Simulation summary

At the r2SCAN+rVV10 level, the reaction O-H* + O-InCl2* → (O)2InCl* + HCl (later ligand exchange; following O-H* + InCl3 → O-InCl2* + HCl; the grafted In is bonded to one O and one OH of the surface) on bixbyite In2O3(111) with a bridging hydroxyl coverage of 3.4 OH/nm² (surface supercell of 1.78 nm²) shows an interatomic distance of the newly created In-O bond in the reaction product of 2.47 Å.